LDA on r2SCAN+rVV10 geometries gives an isolated slab with 2 metal-atom layers built from bulk antipolar Pbca ZrO2 in the (010) orientation (indices based on a 10.1 × 5.3 × 5.1 Å unit cell, bare surfaces) (remark: not checked against measurements) a polymorph energy of the bulk from which the slab was cut, measured from the monoclinic (P21/c) bulk of 26.4 meV per cation.

PBEsol on r2SCAN+rVV10 geometries gives a free-standing (011) slab of polar orthorhombic (Pca21) HfO2 with 8 cation layers (polar axis [001], NH occupying surface O sites at a coverage of 3 per 37 Å² on each face) (remark: not checked against measurements) a polymorph energy of the bulk from which the slab was cut, measured from the monoclinic (P21/c) bulk of 60.0 meV per cation.

PBEsol on r2SCAN+rVV10 geometries predicts that a free-standing (010) film of 2 cation layers cut from antipolar orthorhombic (Pbca) Hf0.5Zr0.5O2 (indexed on a 10.0 × 5.2 × 5.1 Å cell, Hf and Zr in alternate planes, bare) (remark: not checked against measurements) has a polymorph energy of the bulk from which the slab was cut, measured from the monoclinic (P21/c) bulk of 40.9 meV per cation.